Computed values

With a fit to the RPA's screening (on r²SCAN's bands), we obtain for TiBr4 in P21/c a screening wavenumber of 1.17 Å⁻¹.
Calculations on Pb6GeO8 in P63mc with a fit to the RPA's screening (on r²SCAN's bands) yield a screening wavenumber of 1.19 Å⁻¹.
With a fit to the RPA's screening (on r²SCAN's bands), we obtain for CdGeN2 in Pmc21 a screening wavenumber of 1.39 Å⁻¹.
Calculations on LiSrAl3N4 in P-1 with a fit to the RPA's screening (on r²SCAN's bands) yield a screening wavenumber of 1.36 Å⁻¹.
With a fit to the RPA's screening (on r²SCAN's bands), we obtain for xenotime YPO4 in I41/amd a screening wavenumber of 1.47 Å⁻¹.
Calculations on SrLaGaO4 in P212121 with a fit to the RPA's screening (on r²SCAN's bands) yield a screening wavenumber of 1.40 Å⁻¹.
With a fit to the RPA's screening (on r²SCAN's bands), we obtain for Ga2Si2O7 in C2/m a screening wavenumber of 1.47 Å⁻¹.
Calculations on KAg2SbS4 in P3221 with a fit to the RPA's screening (on r²SCAN's bands) yield a screening wavenumber of 1.20 Å⁻¹.
Calculations on BiSbS3 in Pnma with a fit to the RPA's screening (on r²SCAN's bands) yield a screening wavenumber of 1.23 Å⁻¹.
Calculations on BiS2 in C2/m with a fit to the RPA's screening (on r²SCAN's bands) yield a screening wavenumber of 1.24 Å⁻¹.
Calculations on MgMo3S4 in P-1 with a fit to the RPA's screening (on r²SCAN's bands) yield a screening wavenumber of 1.37 Å⁻¹.
With a fit to the RPA's screening (on r²SCAN's bands), we obtain for Ca3SbBO3 in P63/mmc a screening wavenumber of 1.24 Å⁻¹.